Computed values

With SevenNet-0 (machine-learned potential), we obtain for GaO$_3$Ti (space group R3c, rhombohedral) a ΔE$_{mix}$ vs. R$\bar{3}$c Ga$_2$O$_3$ and R$\bar{3}$c Ti$_2$O$_3$ of 65.39 meV atom⁻¹.